Calculated properties

LaY2Cu [P4mm] / DFT (r2SCAN) / bulk resistivity times mean free path along the axis where the product is largest 83.3 ×10⁻¹⁶ Ω m² / degree of transport spin polarisation -6 %
Cu4In [Imma] / DFT (r2SCAN) / L* value 83 / CIELAB red-green coordinate a* 3 / CIELAB b* 10 / CIE 1976 a,b chroma 10
SmMoO4 [C2/c] / hybrid DFT (HSE06) (remark: 4f levels left out) / calculated VBM–CBM gap 1.38 eV
TiTa3Nb3 [P21/m] / DFT (r2SCAN) / calculated band gap including spin-orbit coupling 0.00 eV
V3MnRu4 [Pmmm] / DFT (r2SCAN) / bulk resistivity times mean free path along the axis where the product is largest 43.4 ×10⁻¹⁶ Ω m²
K3PaSn2S6 [C2/m] / hybrid DFT (HSE06) / calculated minimum direct band gap 2.17 eV / calculated band gap including spin-orbit coupling 1.96 eV / calculated direct band gap with SOC 2.06 eV
La2ScPt3Sn4 [P-4m2] / DFT (r2SCAN) / interband ε2 at 0.5 eV 47 / interband ε2 at 0.75 eV 26 / interband ε2 at 1 eV 21 / interband ε2 at 1.25 eV 20 / interband ε2 at 1.5 eV 21 / interband ε2 at 2 eV 15
Na2SrBr2Cl2 [C2/m] / r2SCAN+rVV10 / number of electrons in occupied 4p states per Br atom 5.8 / normalized first moment of the occupied Br 4p projected density of states about the VBM -0.87 eV / number of electrons in occupied 3p states per Cl atom 5.8 / normalized first moment of the occupied Cl 3p projected density of states about the VBM -2.16 eV
GdDyS2Cl2 [Pmm2] / r2SCAN+rVV10 / hole mass along the b-axis 0.21 m₀ / a-axis hole mass mh,a 1.3 m₀
Sr3NiZn3 [C2/m] / DFT (r2SCAN) / G 12.1 GPa / tensile modulus 32.1 GPa / lateral contraction ratio ν 0.33 / mass density 4.59 g/cm^3 / bulk modulus B 29.7 GPa / universal anisotropy index (5G_V/GR + KV/KR − 6) 0.77
ScAg2In [Fm-3m] / DFT (r2SCAN) / volume-normalised absorption cross-section of a small spherical particle in water over 400–700 nm 16 μm²/μm³ / volume-normalised absorption cross-section of a small spherical particle in water over 700–1350 nm 5.8 μm²/μm³
Ca2CrVO6 [P21/c] / r2SCAN+U / number of electrons in occupied 3d states per Cr atom 4.1 / normalized first moment of the occupied Cr 3d projected density of states about the VBM -2.62 eV / number of electrons in occupied 3d states per V atom 2.9 / normalized first moment of the occupied V 3d projected density of states about the VBM -4.68 eV / number of electrons in occupied 2p states per O atom 5.1 / normalized first moment of the occupied O 2p projected density of states about the VBM -3.33 eV
Na3UGe2Te6 [C2/m] / r2SCAN+rVV10 / a-axis hole mass mh,a 0.59 m₀ / hole mass along the b-axis 0.78 m₀ / hole effective mass mh* normal to the (001) plane 2.6 m₀
Ni5Ir4 [I4/mmm] / DFT (r2SCAN) / saturation magnetic polarisation Js 0.53 T / Fermi-level spin polarization -33 %
AuSnBi2 [P4/nmm] / r2SCAN+rVV10 / interband ε2 at 0.5 eV 69 / interband ε2 at 0.75 eV 58 / interband ε2 at 1 eV 47 / interband ε2 at 1.25 eV 38 / interband ε2 at 1.5 eV 30 / interband ε2 at 2 eV 25
Cs2TlVBr6 [Fm-3m] / r2SCAN+U+rVV10 / formation energy relative to the convex hull 30 meV/atom / mass density 4.65 g/cm^3 / SOC-corrected formation energy -1.437 eV atom⁻¹
C24H14O4 [P-1] / r2SCAN+rVV10 / elastic modulus c24 -1.8 GPa / elastic modulus c25 0.6 GPa / elastic modulus c26 9.3 GPa / elastic modulus c34 1.7 GPa / elastic modulus c35 5.3 GPa / elastic modulus c36 -0.6 GPa
C10H15NO2S [P21] / r2SCAN+rVV10 / calculated minimum direct band gap 3.51 eV
Sc2HfS5 [Cmcm] / r2SCAN + spin-orbit coupling / valence-band spin-splitting energy 0.00 meV / valence-band spin-splitting strength αv 0.00 eV Å / spin-orbit-induced spin splitting in the conduction band 0.00 meV / conduction-band spin-splitting coefficient α 0.00 eV Å
CmMnAsO [P4/nmm] / DFT (r2SCAN) / heat of formation -2.04 eV atom⁻¹
Na3Y2InO6 [C2/m] / hybrid DFT (HSE06) / calculated minimum direct band gap 4.90 eV / calculated band gap including spin-orbit coupling 4.76 eV
Zr2TaNi [P4/mmm] / DFT (r2SCAN) / interband ε2 at 3 eV 13 / interband ε2 at 5 eV 10
Sr2CaPt4Ge3 [P-4m2] / DFT (r2SCAN) / electronic density of states N(EF) with SO coupling 0.52 per eV per atom
Ca2Pd2Sb [C2/c] / DFT (r2SCAN) / interband ε2 at 3 eV 8.3 / interband ε2 at 5 eV 5.8